Computed values

Task: estimate the DFT (LDA) result for the (100) face of Pb2HgS3 (lead mercury sulfide) (C2/m) (6.0 Å thin film) (remark: doubtful: it includes the strain energy of another functional's geometry).
Answer: surface energy 0.66 J/m2

Q: What does DFT-r2SCAN give for the (001) orthorhombic NiSi surface (Pnma) (8.3 Å thin film)?
A: The surface energy is 2.04 J/m2.

Task: estimate the SCAN result for the (100) face of Zn2TaN3 (zinc tantalum nitride) (Cmc21) (14.6 Å thin film) (remark: doubtful: it includes the strain energy of another functional's geometry).
Answer: surface energy 1.13 J/m2

Q: What does PET-MAD-S 1.6 (machine-learned potential) give for the (110) face of IrAu8 intermetallic (I4/mmm) (12.2 Å thin film)?
A: The surface energy is 1.14 J/m2.

Task: estimate the DFT-HSE06 result for the (100) ordered Cd0.5Zn0.5S0.5Se0.5 surface (Pmn21) (6.1 Å thin film).
Answer: surface energy 0.36 J/m2

Q: What does HSEsol give for the (001) surface of CaZnSn (Pnma) (11.9 Å film) (remark: doubtful: it includes the strain energy of another functional's geometry)?
A: The surface energy is 0.94 J/m2.

Task: estimate the DFT-r2SCAN result for the (100) surface of RbNa2AuO2 (Pnnm) (11.2 Å film).
Answer: surface energy 0.63 J/m2

Q: What does PBEsol+D3 give for the (010) face of BaMgSi (barium magnesium silicide) (Pnma) (7.1 Å thin film)?
A: The surface energy is 1.05 J/m2.